Computed values

When a sheet of Bi$_3$Sb$_3$Se$_5$S$_4$ is calculated with PW91 (remark: doubtful: it includes the strain energy of another functional's geometry), the energy of mixing from BiSbS3 and BiSbSe3 as such sheets is 0.403 meV/atom. When a sheet of BiSbSeS$_2$ is calculated with SevenNet-0 (machine-learned potential), the energy of mixing from BiSbS3 and BiSbSe3 as such sheets is 3.596 meV/atom.